Simulation summary

We ran r2SCAN on GaPtTi4 in I422, no. 97 (biaxial ε_∥ = +0.8%, (110) plane) and found that its calculated band gap is 0.00 eV. When Ru2CoSb in Fm-3m, no. 225 (biaxial ε_∥ = +2%, (111) plane) is calculated with PBEsol, the net magnetic moment is 0.69 μB/atom. When PdCaGe in P21/c, no. 14 is calculated with HSE12s, the calculated band gap is 0.00 eV. We ran HSE12s on Ni2BeSi in P4/mmm, no. 123 and found that its lowest optical phonon at the zone centre (negative if imaginary) is 145.8 cm⁻¹. We ran r2SCAN+D3(BJ) on AlTe3 in Cmcm, no. 63 and found that its formation energy is -0.02 eV/atom. We ran revTPSS on AgMnSc2C in P4/mmm, no. 123 and found that its density of states within about 0.4 eV of the Fermi level is 0.613 states/eV per atom and its largest spin moment on one atom is 2.734 μB. When TiSi in Cmmm, no. 65 is calculated with SCAN+rVV10, the volume is 14.5 Å³/atom. When C2Cl6Zn in P21/c, no. 14 (at a pressure of 2 GPa) is calculated with rVV10, the calculated band gap is 2.96 eV. When CsCl-type AlCo is calculated with PBEsol, the volume is 11.2 Å³/atom. We ran MACE-MPA-0 (machine-learned potential) on TaSrSb2 in R-3m, no. 166 and found that its shear modulus (Hill average) is 28.31 GPa, its Young's modulus (Hill average) is 72.45 GPa, its elastic constant C11 is 85.93 GPa, its elastic constant C12 is 20.86 GPa, its elastic constant C13 is 50.76 GPa and its elastic constant C33 is 90.62 GPa. We ran SevenNet-0 (machine-learned potential) on MnCo2Pb in Fm-3m (+1.5% uniaxial strain along [001]) and found that its energy relative to the unstrained cell is 0.496 meV/atom and its uniaxial stress, positive in tension is 0.734 GPa. When SiZrGe2O8 in P-42m, no. 111 is calculated with r2SCAN, the volume is 9.9 Å³/atom. We ran PBEsol on Cs5AuO2Te in P4/mmm (+0.75% uniaxial strain along [001]) and found that its volume is 37.8 Å³/atom. When C6H6N2O4S in Cc, no. 9 is calculated with rVV10 (remark: doubtful), the mean electron effective mass is 6.24 m_e. We ran PBEsol on AuAgCs2Cl6 in I4/mmm, no. 139 (remark: doubtful) and found that its mean electronic relative permittivity is 10.29 and its long-wavelength refractive index (mean over directions) is 3.208. When HfZrO4 in R-3m, no. 166 is calculated with r2SCAN+rVV10 (remark: doubtful: it includes the strain energy of another functional's geometry), the formation energy is -3.87 eV/atom. When Rb2TeBr2Cl2I2 in C2/m, no. 12 ([010] axis strained uniaxially by -4.5%) is calculated with r2SCAN (remark: doubtful), the mean electron effective mass is 0.48 m_e. We ran r2SCAN+D3(BJ) on CdLiI3 in C2/m, no. 12 and found that its mean electron effective mass is 0.37 m_e. We ran r2SCAN on V8CrMo3 in C2/m (+0.5% biaxial strain in the (100) plane) and found that its calculated band gap is 0.00 eV. We ran PET-MAD-S 1.6 (machine-learned potential) on YCaSe2 in R-3m, no. 166 (biaxial ε_∥ = +4.5%, (0001) plane) and found that its volume is 26.1 Å³/atom. When orthorhombic Al6Mn ([010] axis strained uniaxially by -2.4%) is calculated with PET-OMat-S (machine-learned potential), the volume is 15.1 Å³/atom. When MgZn2Cl6 in C2/m (-0.75% biaxial strain in the (001) plane) is calculated with r2SCAN+rVV10, the mean electron effective mass is 0.45 m_e. When RuCo2NiAl4 in P4/mmm is calculated with SevenNet-0 (machine-learned potential) (remark: without LO-TO splitting), the highest zone-center phonon frequency is 376 cm-1. We ran PET-OMat-S (machine-learned potential) on In4PAsSb2 in C2, no. 5 and found that its longitudinal speed of sound in a polycrystal is 3.759 km/s, its transverse speed of sound in a polycrystal is 2.081 km/s and its elastic Debye temperature is 217.2 K.